Computed values

Formula, Case, Theory, Remark, Result
protolytic ligand substitution of ScBr₃(g) with HN(CH₃)₂(g) that produces Sc(N(CH₃)₂)Br₂(g) and releases HBr(g), -, ωB97X-D3(BJ), -, reaction entropy at 298 K and 1 bar -13.2 J/(mol K); zero-point contribution to the reaction enthalpy -14.6 kJ/mol
the gas-phase reaction RhCl(PF3)2 + NH3 → Rh(NH2)(PF3)2 + HCl, -, PBE0-D3(BJ), not checked against measurements, reaction entropy at 298 K and 1 bar -9 J/(mol K)
silylation channel of the gas-phase MoCl₄ + Si₂Cl₆ reaction leading to Mo(SiCl₃)Cl₃ + SiCl₄, -, ωB97X-D3(BJ), -, reaction entropy at 298 K and 1 bar -3.7 J/(mol K); zero-point contribution to the reaction enthalpy 0.8 kJ/mol
the gas-phase ligand exchange MgCp2 + Al(CH3)3 → Mg(CH3)Cp + Al(CH3)2Cp, -, ωB97X-D3(BJ), -, reaction entropy at 298 K and 1 bar 17.8 J/(mol K); zero-point contribution to the reaction enthalpy -0.1 kJ/mol
AlH₂F + H₂ → AlH₃ + HF (gas-phase protonolysis), -, ωB97X-D3(BJ), -, reaction entropy at 298 K and 1 bar 9.3 J/(mol K); zero-point contribution to the reaction enthalpy 6.4 kJ/mol
exchange reaction RhCl₃(g) + BBr₃(g) → RhBrCl₂(g) + BBr₂Cl(g), -, ωB97X-D3(BJ), a ground state's spin is unsure, reaction entropy at 298 K and 1 bar 16.1 J/(mol K); zero-point contribution to the reaction enthalpy 0.6 kJ/mol
the gas-phase protolysis GeH3F + HF → GeH2F2 + H2, -, ωB97X-D3(BJ), -, reaction entropy at 298 K and 1 bar -17.7 J/(mol K); zero-point contribution to the reaction enthalpy -11.0 kJ/mol
gas-phase abstraction Co(Me-amd)2 + H → Co(CH3NC(CH2)NCH3)(Me-amd) + H2, "Me-amd: N,N'-dimethylacetamidinate", ωB97X-D3(BJ), a ground state's spin is unsure, reaction entropy at 298 K and 1 bar 19.5 J/(mol K); zero-point contribution to the reaction enthalpy -9.8 kJ/mol
gas-phase oxidative addition of SiH₂Cl₂ at Ir(hfac)(CO) to form IrH(SiHCl₂)(hfac)(CO), hfac: hexafluoroacetylacetonate, ωB97X-D3(BJ), -, reaction entropy at 298 K and 1 bar -172.5 J/(mol K); zero-point contribution to the reaction enthalpy 5.4 kJ/mol
the gas-phase silylation Ta(N(CH3)2)5 + Si2H6 → Ta(N(CH3)2)4(SiH3) + SiH3N(CH3)2, -, ωB97X-D3(BJ), -, reaction entropy at 298 K and 1 bar 32.9 J/(mol K); zero-point contribution to the reaction enthalpy 2.6 kJ/mol
W(OH)₃Br₂ + H₂O → W(OH)₄Br + HBr (gas-phase protonolysis), -, ωB97X-D3(BJ), -, reaction entropy at 298 K and 1 bar -6.0 J/(mol K); zero-point contribution to the reaction enthalpy -5.2 kJ/mol
VOCl₃ + HCOOH → VO(HCOO)Cl₂ + HCl (gas-phase protonolysis), -, ωB97X-D3(BJ), -, reaction entropy at 298 K and 1 bar -24.4 J/(mol K); zero-point contribution to the reaction enthalpy -11.0 kJ/mol
ligand-exchange channel of the gas-phase Hf(CH₃O)₄ + SiH₃N(CH₃)₂ reaction leading to Hf(N(CH₃)₂)(CH₃O)₃ + SiH₃OCH₃, -, ωB97X-D3(BJ), -, reaction entropy at 298 K and 1 bar 13.9 J/(mol K); zero-point contribution to the reaction enthalpy -0.7 kJ/mol
gas-phase protolysis Sc(Me-amd)Cp2 + N2H4 → Sc(Me-amd)(NH2NH)Cp + CpH, "Me-amd: N,N'-dimethylacetamidinate", ωB97X-D3(BJ), -, reaction entropy at 298 K and 1 bar 12.0 J/(mol K); zero-point contribution to the reaction enthalpy -6.0 kJ/mol
gas-phase reaction Sr(Me-amd)2 + H2O → Sr(OH)(Me-amd) + HMe-amd, "Me-amd: N,N'-dimethylacetamidinato", PBE0-D3(BJ), not checked against measurements, reaction entropy at 298 K and 1 bar 52 J/(mol K)
gas-phase silylation MoHCp(CO)3 + SiH4 → MoH(SiH3)(CO)3 + CpH, -, ωB97X-D3(BJ), "a species has a lower, rearranged form; an atom bridges the metal and another atom in the product", reaction entropy at 298 K and 1 bar 43.5 J/(mol K); zero-point contribution to the reaction enthalpy 2.5 kJ/mol
silylation channel of the gas-phase SiF₄ + Si₂Cl₆ reaction leading to SiCl₃SiF₃ + SiCl₃F, -, ωB97X-D3(BJ), -, reaction entropy at 298 K and 1 bar 23.3 J/(mol K); zero-point contribution to the reaction enthalpy -0.5 kJ/mol
gas-phase ligand exchange MoH2(EtCp)2 + AlCl3 → MoH(EtCp)2Cl + AlHCl2, -, ωB97X-D3(BJ), -, reaction entropy at 298 K and 1 bar 2.0 J/(mol K); zero-point contribution to the reaction enthalpy -0.9 kJ/mol
gas-phase MoO₂Br₂ + CH₃C(O)OH ⟶ MoO₂(CH₃C(O)O)Br + HBr, -, ωB97X-D3(BJ), -, reaction entropy at 298 K and 1 bar -24.0 J/(mol K); zero-point contribution to the reaction enthalpy -13.0 kJ/mol
abstraction reaction CoH(PF₃)₄ + OH → Co(PF₃)₄ + H₂O in the gas phase, -, ωB97X-D3(BJ), -, reaction entropy at 298 K and 1 bar 27.6 J/(mol K); zero-point contribution to the reaction enthalpy 9.4 kJ/mol
gas-phase ligand exchange SnCl₂ + (CH₃)₂NNH₂ → Sn(CH₃N(CH₃)NH)Cl + HCl, -, ωB97X-D3(BJ), -, reaction entropy at 298 K and 1 bar -29.4 J/(mol K); zero-point contribution to the reaction enthalpy -13.7 kJ/mol
gas-phase metathesis (MeCp)PtMe₃ + SiCl₄ → (MeCp)PtMe₂Cl + SiCl₃CH₃, -, ωB97X-D3(BJ), -, reaction entropy at 298 K and 1 bar 10.6 J/(mol K); zero-point contribution to the reaction enthalpy 1.0 kJ/mol
Ta(CH₃O)₃Cl₂ + CH₃OH → Ta(CH₃O)₄Cl + HCl (gas-phase protonolysis), -, ωB97X-D3(BJ), -, reaction entropy at 298 K and 1 bar -17.1 J/(mol K); zero-point contribution to the reaction enthalpy -9.8 kJ/mol
Sn(CH₃)₃Cl + HCl → Sn(CH₃)₂Cl₂ + CH₄ (gas-phase protonolysis), -, ωB97X-D3(BJ), -, reaction entropy at 298 K and 1 bar -6.4 J/(mol K); zero-point contribution to the reaction enthalpy 8.7 kJ/mol